With HSE06-D3(BJ)//r2SCAN+rVV10 with a ωB97M-V cluster correction, we obtain for the etch step (*O)3Si(OH) + HF(g) + H2O(g) → (*O)2SiF(OH) + *OH + H2O(g) (HF breaking the Si-O back bond, with H2O as the proton's relay) on α-quartz SiO2(10-10) with 7.6 vicinal silanols per nm² (A_cell = 1.31 nm²) (remark: not checked against measurements; a better way to the gas may need less) an energy required to desorb the volatile reaction product of 0.44 eV. Calculations on the etch step *OH + *OH → *O + H2O(g) (H2O forming from OH and a neighbouring OH; once the site has reacted with 2 HCl) on bare monoclinic ZrO2(-111) (1.33 nm² cell) with HSE06-D3(BJ)//r2SCAN+rVV10 (remark: not checked against measurements; a better way to the gas may need less) yield a reaction energy of the product desorption step of 1.89 eV. Calculations on the etch step *OH + *OH → *O + H2O(g) (H2O forming from OH and a neighbouring OH; once the site has reacted with 2 HF) on bare monoclinic WO3(001) (1.08 nm² cell) with r2SCAN+rVV10 (remark: not checked against measurements; a better way to the gas may need less) yield a reaction energy of the product desorption step of 2.24 eV. With rev-vdW-DF2//r2SCAN+rVV10, we obtain for the etch step *RuF3 + *F → RuF4(g) (the Ru is an adatom, and takes F from the terrace) on RuAl(110) surface carrying 4.0 F atoms per nm² on its terrace (1.00 nm² slab cell) (remark: not checked against measurements; a structure isn't fully relaxed; its electronic state is in doubt; r2SCAN+rVV10's magnetism here may be an artefact; the open-shell product is less sure) a negative of the adsorption energy of the gaseous product in its most stable adsorbed form found of 5.57 eV. Calculations on the reaction N-H* + AlH3(NEtMe2) → N-AlH2(NEtMe2)* + H2 (first ligand exchange) on NH2/NH-terminated β-Si3N4(0001) (6.0 and 6.0 nm⁻², respectively) (A_cell = 1.50 nm²) with RPBE//r2SCAN+rVV10 (remark: not checked against measurements; includes a rearrangement after desorption) yield an energy cost of releasing the product molecule from the surface into the gas phase of -0.44 eV. With HSE06-D3(BJ)//r2SCAN+rVV10, we obtain for the etch step (*Si)3Si• + PF5(g) → (*Si)3SiF + PF4(g) (the dangling bond taking F from PF5) on mono-F-terminated Si(111), one F per top-layer Si (1.15 nm² slab cell) (remark: not checked against measurements) a reaction energy of the product desorption step of 0.19 eV. With RPBE//r2SCAN+rVV10, we obtain for the ligand transfer F* + SiCl4 → Cl* + SiFCl3, which hands Cl to a top Zr atom (originally bonded to 6 F; already with 2 Cl in place of as many F) on β-phase ZrF4(100) (1.54 nm² slab cell) (remark: not checked against measurements; includes a rearrangement after desorption; other bonds change too) a reaction energy of the product desorption step of -1.72 eV. With RPBE//r2SCAN+rVV10, we obtain for the etch step *OH + *OH → *O + H2O(g) (H2O forming from OH and a neighbouring OH; once the site has reacted with 2 HF) on bare hexagonal La2O3(0001) (1.20 nm² cell) (remark: not checked against measurements; other bonds change too) an energy required to desorb the volatile reaction product of 0.36 eV. With HSE06-D3(BJ)//r2SCAN+rVV10, we obtain for the etch step *PH2 + *PH → *P + PH3(g) (PH3 forming from PH2 and a neighbouring PH; once the site has reacted with 3 HCl) on clean GaP(110) surface (A_cell = 1.25 nm²) (remark: not checked against measurements; a better way to the gas may need less; the product's form varies between like surfaces) an energy required to desorb the volatile reaction product of 1.20 eV.